First-principles data

trigonal Mn2GeI6 [P-31m]
functional: r2SCAN+rVV10
remark: not the ground state
net moment: 1.1 μB per atom

HfOsP [P31m], neutral Os-on-Hf antisite, 27-atom cell
functional: MS-B86bl
density of states within about 0.4 eV of the Fermi level: 0.409 states/eV per atom

Ta6Ru5Rh, (100) surface slab, approximately 12 Å in thickness, {110}-oriented with respect to the parent tetragonal axes
functional: HSE03
work function: 4.5 eV

trigonal MnPd2O6 [P-31m]
functional: HSE12
theoretical band gap: 3.1 eV

tetragonal Ga4Si2SeS [I-4]
functional: hybrid DFT (HSE06)
theoretical band gap: 1.9 eV

MgZn2SnSe4 [I-42m]
functional: PET-OMAD-S (machine-learned potential)
volume: 27 Å³ per atom

(1 0 0)-oriented tetragonal GaAl4As3Sb2 surface [I-4m2], 6.2-Å-thick slab
functional: hybrid DFT (HSE06)
theoretical band gap: 0.5 eV

trigonal HfMoGe [P31m]
functional: OFR2
density of states within about 0.4 eV of the Fermi level: 0.867 states/eV per atom